Calculated properties

crystal & system & theory & result \\
\hline
gaseous Hguan & name: N,N'-diisopropyl-N'',N''-dimethylguanidine & ωB97X-D3(BJ) & ZPE 8.244 eV \\
gaseous P(CF3)⁻ & doublet, anion of: (trifluoromethyl)phosphorus & ωB97X-D3(BJ) & ZPE 0.349 eV; ω$_{min}$ (harmonic) 132 1/cm; highest harmonic vibrational frequency 1088 1/cm \\